Computed values

Co2Si in Pnma, randomly placed interstitial O atoms, 6.2 per 100 lattice sites, begun with parallel moments, atoms at rest, averaged over directions; LDA + Kubo-Greenwood on PBEsol geometries (remark: not checked against measurements; may be somewhat high, as the method gives the perfect crystal a resistivity too; unreliable and perhaps mostly an artifact, as the method gives even the perfect crystal a sizable resistivity; the host has few or slow carriers, so it may be off severalfold; any ferromagnetism of this host is weak, and may not be real); residual resistivity of one spin channel alone (spin parallel to the starting moments) 260 μΩ cm; residual resistivity of one spin channel alone (spin antiparallel to the starting moments) 370 μΩ cm